Computed values

1. CH₂CHCH₂O* + O* → CHCHCH₂O* + OH* step on the (0001) surface of Co: harmonic transition-state theory on optB88-vdW//rev-vdW-DF2 (remark: the same calculation in rev-vdW-DF2 missed its lab check on barriers) log10 of the forward rate constant in s⁻¹ at 200 °C, per site at unit coverages 0.8, log10 of the forward rate constant in s⁻¹ at 300 °C, per site at unit coverages 3.0, log10 of the forward rate constant in s⁻¹ at 400 °C, per site at unit coverages 4.5, log10 k_b (s⁻¹ per site, unit coverages) at 300 °C 6.0
2. CH₃CCH₃* + O* → CH₃CCH₂* + OH* step on the (110) surface of W: harmonic transition-state theory on optB88-vdW//rev-vdW-DF2 (remark: the same calculation in rev-vdW-DF2 missed its lab check on barriers) log10 of the forward rate constant in s⁻¹ at 200 °C, per site at unit coverages 0.8, log10 of the forward rate constant in s⁻¹ at 300 °C, per site at unit coverages 2.9, log10 of the forward rate constant in s⁻¹ at 400 °C, per site at unit coverages 4.4, log10 k_b (s⁻¹ per site, unit coverages) at 300 °C 4.0
3. splitting of an adsorbed C₂H₂ molecule into 2 CH adspecies on Al/Co-terminated CoAl(110): harmonic transition-state theory on optB88-vdW//rev-vdW-DF2 (remark: the same calculation in rev-vdW-DF2 missed its lab check on barriers) log10(k_1/s⁻¹), forward step, T = 200 °C -3.2, log10(k_1/s⁻¹), forward step, T = 300 °C -0.4, log10(k_1/s⁻¹), forward step, T = 400 °C 1.7, log10 k_b (s⁻¹ per site, unit coverages) at 300 °C 1.6, base-10 logarithm of the reactive sticking coefficient at 300 °C 0.0
4. decomposition of adsorbed CHOH to adsorbed CH and adsorbed OH on Al/Rh-terminated RhAl(110): harmonic transition-state theory on optB88-vdW//rev-vdW-DF2 (remark: the same calculation in rev-vdW-DF2 missed its lab check on barriers) log10(k_1/s⁻¹), forward step, T = 200 °C 10.3, log10(k_1/s⁻¹), forward step, T = 300 °C 10.7, log10(k_1/s⁻¹), forward step, T = 400 °C 11.0, log10 k_b (s⁻¹ per site, unit coverages) at 300 °C 4.5
5. Ni(CH₂CHCH)(a) → Ni(a) + CH₂CHCH(a) on the NiAl(110) surface terminated by both Al and Ni: harmonic transition-state theory on RPBE//rev-vdW-DF2 log10(k_1/s⁻¹), forward step, T = 200 °C 3.8, log10(k_1/s⁻¹), forward step, T = 300 °C 5.4, log10(k_1/s⁻¹), forward step, T = 400 °C 6.5, log10 k_b (s⁻¹ per site, unit coverages) at 300 °C 10.5
6. the reaction cyclo[CCCH2CHCHCHCHCH]* → cyclo[CCCHCHCHCHCHCH]* + H* on Si-terminated IrSi(011) (axes b < a < c): harmonic transition-state theory on r2SCAN+rVV10//rev-vdW-DF2 (remark: the same calculation in rev-vdW-DF2 missed its lab check on barriers; the barrier may be far too high, as the path may not begin at the reactant's lowest pose) log10(k_1/s⁻¹), forward step, T = 200 °C -0.6, log10(k_1/s⁻¹), forward step, T = 300 °C 1.9, log10(k_1/s⁻¹), forward step, T = 400 °C 3.7, log10 k_b (s⁻¹ per site, unit coverages) at 300 °C 3.5
7. reaction SiI₂CH₂CHCH₂(a) → SiICH₂CHCH₂(a) + I(a) on PtSi(011), Si termination, b < a < c axis convention: harmonic transition-state theory on rev-vdW-DF2 (remark: this method missed its lab check on barriers) log10(k_1/s⁻¹), forward step, T = 200 °C 10.9, log10(k_1/s⁻¹), forward step, T = 300 °C 11.2, log10(k_1/s⁻¹), forward step, T = 400 °C 11.4, log10 k_b (s⁻¹ per site, unit coverages) at 300 °C 8.0
8. the reaction CH3C(CH)O* + O* → CH3C(C)O* + OH* on Mo(110): harmonic transition-state theory on optB88-vdW//rev-vdW-DF2 (remark: the same calculation in rev-vdW-DF2 missed its lab check on barriers) log10 of the forward rate constant in s⁻¹ at 200 °C, per site at unit coverages 0.0, log10 of the forward rate constant in s⁻¹ at 300 °C, per site at unit coverages 2.3, log10 of the forward rate constant in s⁻¹ at 400 °C, per site at unit coverages 3.9, log10 k_b (s⁻¹ per site, unit coverages) at 300 °C 9.3
9. the reaction CH3C(CH2)CH3* → CH3C(CH2)CH2* + H* on Al-terminated θ-CuAl2(001): harmonic transition-state theory on RPBE//rev-vdW-DF2 log10(k_1/s⁻¹), forward step, T = 200 °C 4.3, log10(k_1/s⁻¹), forward step, T = 300 °C 6.0, log10(k_1/s⁻¹), forward step, T = 400 °C 7.2, log10 k_b (s⁻¹ per site, unit coverages) at 300 °C 7.1, base-10 logarithm of the reactive sticking coefficient at 300 °C -10.7
10. Al(CH₃O)(CH₃)(ads) → Al(CH₃)(ads) + CH₃O(ads) on Al₃Ta(110) with Al termination: harmonic transition-state theory on optB88-vdW//rev-vdW-DF2 (remark: the same calculation in rev-vdW-DF2 missed its lab check on barriers) log10(k_1/s⁻¹), forward step, T = 200 °C 4.0, log10(k_1/s⁻¹), forward step, T = 300 °C 5.4, log10(k_1/s⁻¹), forward step, T = 400 °C 6.4, log10 k_b (s⁻¹ per site, unit coverages) at 300 °C 10.7
11. loss of one H atom from adsorbed CCHCHCHCHC to the Ru(101̄1) surface, leaving CCHCHCCHC* and H*: harmonic transition-state theory on optB88-vdW//rev-vdW-DF2 (remark: the same calculation in rev-vdW-DF2 missed its lab check on barriers) log10(k_1/s⁻¹), forward step, T = 200 °C 11.1, log10(k_1/s⁻¹), forward step, T = 300 °C 11.5, log10(k_1/s⁻¹), forward step, T = 400 °C 11.8, log10 k_b (s⁻¹ per site, unit coverages) at 300 °C 6.8
12. the reaction CH3N(CH2)CH2CH(CH3)O* → CH3N(CH)CH2CH(CH3)O* + H* on Ni(111): harmonic transition-state theory on r2SCAN+rVV10//rev-vdW-DF2 (remark: the same calculation in rev-vdW-DF2 missed its lab check on barriers) log10(k_1/s⁻¹), forward step, T = 200 °C 8.2, log10(k_1/s⁻¹), forward step, T = 300 °C 9.1, log10(k_1/s⁻¹), forward step, T = 400 °C 9.7, log10 k_b (s⁻¹ per site, unit coverages) at 300 °C 7.1
13. SiH₂F* → SiHF* + H* on the Si-terminated CoSi₂(111) surface: harmonic transition-state theory on r2SCAN+rVV10//rev-vdW-DF2 (remark: the same calculation in rev-vdW-DF2 missed its lab check on barriers) log10(k_1/s⁻¹), forward step, T = 200 °C 12.4, log10(k_1/s⁻¹), forward step, T = 300 °C 12.4, log10(k_1/s⁻¹), forward step, T = 400 °C 12.4, log10 k_b (s⁻¹ per site, unit coverages) at 300 °C 7.5
14. CH₂CHCHCH* + O* → CH₂CHCHC* + OH* step on the (111) surface of Rh: harmonic transition-state theory on RPBE//rev-vdW-DF2 log10 of the forward rate constant in s⁻¹ at 200 °C, per site at unit coverages 0.5, log10 of the forward rate constant in s⁻¹ at 300 °C, per site at unit coverages 2.8, log10 of the forward rate constant in s⁻¹ at 400 °C, per site at unit coverages 4.4, log10 k_b (s⁻¹ per site, unit coverages) at 300 °C 3.8
15. the reaction N(CH3)3* → CH3N(CH2)CH3* + H* on Al-terminated Al3Ti(110): harmonic transition-state theory on rev-vdW-DF2 (remark: this method missed its lab check on barriers) log10(k_1/s⁻¹), forward step, T = 200 °C -2.2, log10(k_1/s⁻¹), forward step, T = 300 °C 0.4, log10(k_1/s⁻¹), forward step, T = 400 °C 2.3, base-10 logarithm of the reactive sticking coefficient at 300 °C -7.9
16. MoI₂* → MoI* + I* on the Si-terminated Mo₃Si(110) surface: harmonic transition-state theory on r2SCAN+rVV10//rev-vdW-DF2 (remark: the same calculation in rev-vdW-DF2 missed its lab check on barriers) log10(k_1/s⁻¹), forward step, T = 200 °C 6.9, log10(k_1/s⁻¹), forward step, T = 300 °C 7.9, log10(k_1/s⁻¹), forward step, T = 400 °C 8.6, log10 k_b (s⁻¹ per site, unit coverages) at 300 °C 11.9
17. the reaction Ir(Me-amd)(CO)2* + H* → Ir(CO)2* + HMe-amd* on Ir(111), HMe-amd: N,N'-dimethylacetamidine, Me-amd: N,N'-dimethylacetamidinate: harmonic transition-state theory on optB88-vdW//rev-vdW-DF2 (remark: the same calculation in rev-vdW-DF2 missed its lab check on barriers; DFT didn't follow the whole path) log10 of the forward rate constant in s⁻¹ at 200 °C, per site at unit coverages -2.0, log10 of the forward rate constant in s⁻¹ at 300 °C, per site at unit coverages 0.0, log10 of the forward rate constant in s⁻¹ at 400 °C, per site at unit coverages 1.4, log10 k_b (s⁻¹ per site, unit coverages) at 300 °C 4.0
18. SiHI* → SiH* + I* on the Si-terminated TaSi₂(101̄2) surface: harmonic transition-state theory on r2SCAN+rVV10//rev-vdW-DF2 (remark: the same calculation in rev-vdW-DF2 missed its lab check on barriers) log10(k_1/s⁻¹), forward step, T = 200 °C 7.1, log10(k_1/s⁻¹), forward step, T = 300 °C 8.0, log10(k_1/s⁻¹), forward step, T = 400 °C 8.7
19. the reaction CH2NCC* → CH2* + CCN* on Ni/Si-terminated NiSi(111): harmonic transition-state theory on RPBE//rev-vdW-DF2 log10(k_1/s⁻¹), forward step, T = 200 °C 5.6, log10(k_1/s⁻¹), forward step, T = 300 °C 7.3, log10(k_1/s⁻¹), forward step, T = 400 °C 8.4, log10 k_b (s⁻¹ per site, unit coverages) at 300 °C -0.5
20. SiH₂F₂* dissociation to SiHF₂* + H* over the Ru/Si-terminated CsCl-type RuSi(110) slab: harmonic transition-state theory on r2SCAN+rVV10//rev-vdW-DF2 (remark: the same calculation in rev-vdW-DF2 missed its lab check on barriers; it probably has a faster way to split) log10(k_1/s⁻¹), forward step, T = 200 °C 9.0, log10(k_1/s⁻¹), forward step, T = 300 °C 9.9, log10(k_1/s⁻¹), forward step, T = 400 °C 10.4, log10 k_b (s⁻¹ per site, unit coverages) at 300 °C 10.0, base-10 logarithm of the reactive sticking coefficient at 300 °C 0.0
21. reaction Al(CH3CH(CH2)CH3)3I* → Al(CH3CH(CH2)CH3)2I* + CH3CH(CH2)CH3* on Al-terminated γ-TiAl(110): harmonic transition-state theory on rev-vdW-DF2 (remark: this method missed its lab check on barriers) log10(k_1/s⁻¹), forward step, T = 200 °C 7.3, log10(k_1/s⁻¹), forward step, T = 300 °C 8.2, log10(k_1/s⁻¹), forward step, T = 400 °C 8.8, log10 k_b (s⁻¹ per site, unit coverages) at 300 °C 5.5
22. SiH₂CH₃* → SiHCH₃* + H* on the Si-terminated NiSi₂(111) surface: harmonic transition-state theory on optB88-vdW//rev-vdW-DF2 (remark: the same calculation in rev-vdW-DF2 missed its lab check on barriers) log10(k_1/s⁻¹), forward step, T = 200 °C 3.4, log10(k_1/s⁻¹), forward step, T = 300 °C 4.9, log10(k_1/s⁻¹), forward step, T = 400 °C 6.0, log10 k_b (s⁻¹ per site, unit coverages) at 300 °C 6.4
23. the reaction COOH* → CO2* + H* on Si-terminated NbSi2(10-12): harmonic transition-state theory on r2SCAN+rVV10//rev-vdW-DF2 (remark: the same calculation in rev-vdW-DF2 missed its lab check on barriers) log10(k_1/s⁻¹), forward step, T = 200 °C 5.7, log10(k_1/s⁻¹), forward step, T = 300 °C 7.0, log10(k_1/s⁻¹), forward step, T = 400 °C 7.9
24. the reaction SiFI2* → SiFI* + I* on Co/Si-terminated CoSi(100): harmonic transition-state theory on r2SCAN+rVV10//rev-vdW-DF2 (remark: the same calculation in rev-vdW-DF2 missed its lab check on barriers; the slab's lower magnetic state isn't used) log10(k_1/s⁻¹), forward step, T = 200 °C 9.9, log10(k_1/s⁻¹), forward step, T = 300 °C 10.4, log10(k_1/s⁻¹), forward step, T = 400 °C 10.7, log10 k_b (s⁻¹ per site, unit coverages) at 300 °C 9.7